Simulation summary

DFT-PBEsol gives a (11-20) film of NiAs (about 7 Å thick, with Co for the outermost Ni) a density of states within about 0.2 eV of the Fermi level of 0.543 states/eV per atom. PBE+D3(BJ) predicts that NbWS2Se2 (Cm, #8) has a density of states within about 0.2 eV of the Fermi level of 0.511 states/eV per atom.